Computed values

Compound	Theory	Remark	Result
melt-quenched amorphous HfO2-TiO2 (39 mol% TiO2, balance HfO2)	r2SCAN+rVV10	a learned potential made the glass	average Born effective charge of Hf 5.22 e; average Born effective charge of O -2.56 e; average Born effective charge of Ti 4.91 e
melt-quenched amorphous SiO2-B2O3-CaO (25.4 mol% CaO and 15.6 mol% B2O3, balance SiO2)	r2SCAN+rVV10	a learned potential made the glass	average Born effective charge of B 2.13 e; average Born effective charge of Ca 2.35 e; average Born effective charge of O -1.66 e; average Born effective charge of Si 3.20 e
melt-quenched amorphous Al0.5Si0.5O1.55N0.13	r2SCAN+rVV10	a learned potential made the glass	average Born effective charge of Al 2.75 e; average Born effective charge of N -2.02 e; average Born effective charge of O -1.74 e; average Born effective charge of Si 3.19 e
amorphous B48N44H8 at 2.924 g/cm³	r2SCAN+rVV10	a learned potential made the glass	average Born effective charge of B 1.86 e; average Born effective charge of H 0.24 e; average Born effective charge of N -2.08 e
melt-quenched amorphous SiO2-B2O3-Al2O3 (24.6 mol% B2O3 and 20.3 mol% Al2O3, balance SiO2)	r2SCAN+rVV10	a learned potential made the glass; the cells have voids	average Born effective charge of Al 2.68 e; average Born effective charge of B 2.17 e; average Born effective charge of O -1.60 e; average Born effective charge of Si 3.18 e
melt-quenched amorphous La2O3-TiO2-SiO2 (42.9 mol% La2O3 and 7.1 mol% SiO2, balance TiO2)	r2SCAN+rVV10	a learned potential made the glass	average Born effective charge of La 4.22 e; average Born effective charge of O -2.49 e; average Born effective charge of Si 3.33 e; average Born effective charge of Ti 4.33 e
amorphous Hf51La29Sc20 oxynitride with 19% N	r2SCAN+rVV10	a learned potential made the glass	average Born effective charge of Hf 4.69 e; average Born effective charge of La 4.26 e; average Born effective charge of N -3.16 e; average Born effective charge of O -2.62 e; average Born effective charge of Sc 3.68 e
melt-quenched amorphous Bi2O3/Nb2O5-doped TeO2 (9.5 mol% Bi2O3 and 8.9 mol% Nb2O5)	r2SCAN+rVV10	a learned potential made the glass	average Born effective charge of Bi 4.60 e; average Born effective charge of Nb 6.21 e; average Born effective charge of O -2.34 e; average Born effective charge of Te 4.34 e
amorphous In74Si18Sn8 oxide	r2SCAN+rVV10	a learned potential made the glass	average Born effective charge of In 3.28 e; average Born effective charge of O -2.04 e; average Born effective charge of Si 3.31 e; average Born effective charge of Sn 3.95 e
melt-quenched amorphous B2O3-SrO (46 mol% B2O3, balance SrO)	r2SCAN+rVV10	a learned potential made the glass	average Born effective charge of B 2.09 e; average Born effective charge of O -1.68 e; average Born effective charge of Sr 2.45 e
melt-quenched amorphous Al0.6La0.33Mg0.07O1.05N0.28	r2SCAN+rVV10	a learned potential made the glass	average Born effective charge of Al 2.58 e; average Born effective charge of La 3.97 e; average Born effective charge of Mg 2.02 e; average Born effective charge of N -2.51 e; average Born effective charge of O -2.20 e
melt-quenched amorphous Al2O3-doped SiO2 (17.6 mol% Al2O3)	r2SCAN+rVV10	a learned potential made the glass	average Born effective charge of Al 2.65 e; average Born effective charge of O -1.63 e; average Born effective charge of Si 3.18 e